Computed values

Calculations on Li7Co5O12 (#2) with r2SCAN+U yield an electron density of states mass of 12 m_e, an effective density of conduction states at 300 K of 1.1e+21 per cm³, a distance to the next conduction band of its spin of 0.41 eV, a hole mass of 5.2 m_e, a hole density of states mass of 15 m_e and an effective density of valence states at 300 K of 1.5e+21 per cm³.

With r2SCAN+U+rVV10 shifted to the HSE06 gap, we obtain for KLiWBr6 (#163) a refractive index at 589 nm (across c) of 2.14 and a refractive index at 589 nm (along c) of 2.05.

With r2SCAN, we obtain for Be2GeO4 (#148) a nearest neighbours (Be–O) of 1.62 Å and a nearest neighbours (Ge–O) of 1.75 Å.

With r2SCAN, we obtain for BaPtZn (P63/mmc) a states at the Fermi level of 0.39 per eV per atom.